Formula	Space group	System	Theory	Remark	Result
IrNa₄O₆Ru	C2	at 2 GPa	PBE0@PBE	-	calculated band gap 1.6 eV
InAlP2	P-4m2	+2.4% uniaxial strain along [001], other dimensions held	GGA-PBEsol	without LO-TO splitting	highest phonon wavenumber at q = 0 (without LO–TO splitting) 397 1/cm
AlLaO₆PbSn	F4̄3m	-	r2SCAN meta-GGA	doubtful	electron effective mass 0.85 m0
PbSSeSn	Pmm2	-0.75% equibiaxial strain in (001)	DFT-LDA	-	min. optical phonon freq. at Γ (imag. as negative) 42.11 1/cm
germanium (Ge)	-	nanosheet	GFN1-xTB (tight binding)	-	D(E) averaged from about 0.2 eV below to about 0.2 eV above EF 0.086 states/eV per atom
Ga3AlP3Sb	Amm2	-	r2SCAN meta-GGA	-	Voigt–Reuss–Hill shear modulus 47.51 GPa; E_Hill 117.7 GPa; Poisson's ratio (Voigt–Reuss–Hill average) 0.239; Vickers hardness (empirical model) 7.173 GPa; polycrystalline P-wave velocity 5.755 km/s
CdSeTe₅Zn₅	P3m1	-	PET-OMAD-S (machine-learned potential)	-	volume 28 A^3/atom
IrPtSi₂	P2₁/m	-	SevenNet-l3i5 (machine-learned potential)	-	volume 15 A^3/atom